Computed values

Task: estimate the LAK + Boltzmann transport with a constant relaxation time result for cubic Laves phase SrPd2 (space group Fd-3m) (r2SCAN structure) (remark: the same calculation in r2SCAN missed its lab check on Hall coefficients for a constant mean free path; the mean Hall coefficient's sign depends on the scattering that is assumed).
Answer: low-field ordinary Hall constant at 295 K (positive if hole-like) 1.23 ×10⁻¹⁰ m³/C

Q: What does scalar-relativistic r2SCAN give for a free pair of neutral potassium and manganese atoms (lowest-energy state found, ratio of the interatomic potential to the unscreened nuclear repulsion) (remark: not checked against measurements)?
A: The screening function at an interatomic distance of 0.5 Å is 0.0678, the screening function at an interatomic distance of 0.6 Å is 0.0467, the screening function at an interatomic distance of 0.7 Å is 0.0301, the screening function at an interatomic distance of 0.8 Å is 0.0200, the screening function at an interatomic distance of 0.9 Å is 0.0143 and the screening function at an interatomic distance of 1 Å is 0.0105.

Q: What does HSE give for interstitial Fe in wurtzite GaN (space group P63mc) (charge +3, spin 5/2, about C3v symmetry)?
A: The integrated spin density summed over all Fe sites is 3.83 electrons, the integrated spin density summed over all Ga sites is 0.04 electrons and the integrated spin density summed over all N sites is 1.13 electrons.

Q: What does r2SCAN+rVV10 give for Mo(CO)6 adsorbed on a full inhibitor layer of bis(dimethylamino)dimethylsilane (bound by SiMe2(NMe2)2 + H* → SiC4H12N* + C2H7N; 1.8 per nm²), less one molecule per cell, on a-Al2O3 slab with 7.2 surface OH per nm² (1.11 nm² surface unit cell) (remark: not checked against measurements; one patch of a glass that a learned potential made; the slab has a lower form)?
A: The adsorption energy for molecular (undissociated) adsorption, negative if favorable is -0.79 eV.

Task: estimate the rev-vdW-DF2//r2SCAN+rVV10 result for the etch step (*N)2(*NH)SiH + HF(g) + H2O(g) → (*N)2(*NH)SiF + H2(g) + H2O(g) (HF replacing H, with H2O as the proton's relay) on β-Si3N4(0001) with 6.0 Si-H and 6.0 NH per nm² (surface unit cell of 1.50 nm²) (remark: r2SCAN+rVV10 missed its lab check on barriers).
Answer: forward activation barrier starting from the adsorbed reactant 1.56 eV, saddle-point energy relative to the separated reactants 0.66 eV and backward barrier from the adsorbed product state 2.50 eV

Task: estimate the r²SCAN result for tetragonal (P42/nmc) ZrO2 co-doped with 6.25 at.% Y and 6.25 at.% Nb (cation basis) (Zr28Y2Nb2O64 SQS supercell, one configuration, matched to the polar phase's (001) plane at 0% biaxial strain, own lowest-energy orientation) (remark: not checked against measurements).
Answer: computed band gap (counting any defect levels) 3.8 eV

Task: estimate the DFT-LDA result for wurtzite Al0.75Sc0.25N with Y on 8.33% of the cation sites ((0001) film at 0% biaxial strain, one quasi-random Al32Sc12Y4N48 cell) (remark: the same calculation in r2SCAN+rVV10 missed its lab check).
Answer: thickness-extensional coupling factor squared, k_t² 21.4 %

Task: estimate the BEEF-vdW on rescaled rev-vdW-DF2 geometries result for B in place of one Si atom in the top plane of the Si-terminated tetragonal MoSi2(112) surface (B relaxes off the site) (remark: the same calculation in rev-vdW-DF2 missed its lab check on pure metals).
Answer: ΔE_sub (B from BH3(g) − 3/2 H2(g), Si to Si(s)) -0.37 eV and energy of segregation from the corresponding site 4.4 Å deep to this site (negative if favorable) -1.30 eV

Task: estimate the transition-state theory on r2SCAN+rVV10 result for the reaction [C4H9S]* + RuCp2 → C5H5* + [C4H9S]Ru(C5H5) (RuCp2 = bis(cyclopentadienyl)ruthenium) at a full inhibitor layer of butanethiol (bound by BuSH → C4H9S* + ½ H2; 6.1 per nm²), less one molecule per cell, on bare Cu(111) (1.48 nm² cell, gas at 10 Pa) (remark: not checked against measurements; from a constrained structure, not a true saddle; the products lie above the transition state; the top may be a constrained point on the way into the layer; with estimated vibrations).
Answer: log10(ν / s⁻¹) of the reaction out of the adsorbed state at 250 °C 12.7 and log10 of the rate constant from the adsorbed state in s⁻¹ at 250 °C -11.5

Task: estimate the DD-PBE0 on HSE06 geometries result for an Ag_Si center in quartz (SiO2) (space group P3221) (0 charge state, S = 1/2, symmetry close to C2) (remark: HSE06, which gave the structure, may spread the hole too far).
Answer: integrated spin density summed over all Ag sites -0.07 electrons, integrated spin density summed over all O sites 1.07 electrons and integrated spin density summed over all Si sites 0.00 electrons

Q: What does HSE give for N-substituted o-HfO2 (Pca2₁, polar) with N on 6.25% of anion sites and compensating vacancies on 3.12% of O sites (stress-free Hf32O58N4 cell, monodomain, 1 = long axis, 3 = polarization direction with fluorite as the nonpolar reference) (remark: not checked against measurements)?
A: The elastic constant C11 is 360 GPa, the elastic constant C22 is 437 GPa, the elastic constant C33 is 433 GPa, the elastic constant C23 is 140 GPa, the elastic constant C13 is 104 GPa and the elastic constant C12 is 138 GPa.

Q: What does RPBE on r2SCAN+rVV10 geometries give for one Sc atom on free-standing monolayer 1T-ZrS2 with one S vacancy in the upper face (remark: the same calculation in r2SCAN+rVV10 missed its lab check)?
A: The depth of the deepest binding site below the free-atom energy (positive if bound) is 4.45 eV and the ΔE at the most stable site, relative to an adatom on the defect-free sheet is -0.04 eV.